Simulation summary

With rev-vdW-DF2, we obtain for the reaction Ni(iPr-amd)2* → Ni(CH3CH(CH2)NC(CH3)NCH(CH3)CH3)(iPr-amd)* + H* on Al/Ni-terminated NiAl(110) precovered with 4.9 C2H5 per nm² (1.64 nm² cell, iPr-amd: N,N'-diisopropylacetamidinate) (remark: this method missed its lab check on clean surfaces' barriers; the barrier may be too high, as the path starts above the reactants' lowest state) a transition-state energy relative to the adsorbed reactant of 2.21 eV and an E<sub>TS</sub> relative to the gas-phase reactant of 1.28 eV.
Calculations on the reaction Ni(iPr-dad)2(g) + 2 (CH3)3CNH2(g) → Ni(s) + 6 CH3CH(CH3)NCH2(g) (iPr-dad: 1,4-diisopropyl-1,4-diazabutadiene) with optB88-vdW//rev-vdW-DF2 (remark: this method missed its lab check, putting depositions too far uphill) yield an electronic energy of reaction of 4.10 eV, a free energy change of the reaction at 200 °C, 1 bar of each gas of 0.90 eV, a free energy change of the reaction at 300 °C, 1 bar of each gas of 0.31 eV and a free energy change of the reaction at 400 °C, 1 bar of each gas of -0.27 eV.
With DD-r²SCAN + one-dimensional multiphonon theory with HSE06 coupling, we obtain for a C<sub>O</sub> center in monoclinic ZrO<sub>2</sub> [P2<sub>1</sub>/c, No. 14] (3-fold Zr-coordinated O site, mean distance 2.09 Å, total magnetic moment 1 μB for q = +5 and 0 μB for q = +4, metastable configuration for q = +5) (remark: it has rearranged away from the named sites; one charge is never the lowest (negative U); one vibration describes it poorly; the host also self-traps holes; the repulsion is overstated; such values missed their lab check badly, and real capture can be far faster) a direct multiphonon hole capture cross-section at room temperature, charge state +4 of 1.9e-23 cm².
Calculations on solid Ir(cod)(C5H5) (molecular crystal, space group P21/c, 4 formula units per primitive cell, hypothetical packing copied from the Co analogue) with PBE0-D4//rev-vdW-DF2 (remark: the same calculation in rev-vdW-DF2 missed its lab check on differences between like compounds; melting and decomposition are ignored; this method overstates metal-organics' vapor pressures, on average over tenfold) yield a log10 VP (Pa, 25 °C) of -0.2, a log10 VP (Pa, 50 °C) of 1.1, a log10 VP (Pa, 100 °C) of 3.0, a log10 VP (Pa, 150 °C) of 4.5 and an equilibrium sublimation temperature at p = 1 Torr of 348 K.
Calculations on the S<sub>Si</sub>–Sn<sub>Si</sub> center in Si (charge +1, spin 1/2, about C3v symmetry, nucleus: Si with 4 Si at 2.36 Å, 5.86 Å from the atom with the most spin, mean of 6 alike) with DD-PBE0 on HSE06 geometries (remark: probably depends on the cell's size; the isotropic part lacks core polarization) yield a ²⁹Si a<sub>iso</sub> of -15.6 MHz and an anisotropic ²⁹Si hyperfine constant b (A∥ = a + 2b) of -0.48 MHz.
Calculations on the aqueous reaction Si(NH2)3(OSi(OH)3) + H3PO4 → Si(OH)(NH2)3 + Si(OH)3(OP(O)(OH)2) (undissociated molecules at 1 mol/L in pure water, no explicit solvent) with ωB97M-V/SMD//B3LYP-D4 (remark: checked against only a few measurements) yield a ΔG at 25 °C of 13.4 kJ/mol and an electronic reaction energy of 17.5 kJ/mol.
Calculations on a surface Hf atom (bonded to 3 O and 4 F, and to F of the adsorbate; 2.1 Å below the adsorbate-free surface's top heavy atom) beside intact adsorbed ClF3 on HfO<sub>2</sub>(-111) (monoclinic, fluorinated, F coverage 18.3 nm⁻²) (coverage 0.76 × 10¹⁴ cm⁻²) with HSE06 ΔSCF on r²SCAN+rVV10 geometries (remark: its lab check passed, but had no case like this; the surface is metastable, as it has a lower form; partly dissociated, with a bond stretched by over 18%; its calibration, in a metal, may not carry over; a bond of the surface opens; less sure for a transition metal in a compound) yield a binding energy E<sub>b</sub> of the hafnium 4f7/2 level with respect to the vacuum level of the surface without adsorbates (calibrated to one measured line) of 24.93 eV.
Calculations on the reaction Ru(CO)4* → Ru(CO)3* + CO* on Ru(0001) precovered with 7.9 CO per nm² (1.02 nm² cell) with RPBE//rev-vdW-DF2 (remark: a ligand is bound by another atom than usual; only an estimate, as no saddle converged) yield a transition-state energy relative to the adsorbed reactant of 0.28 eV.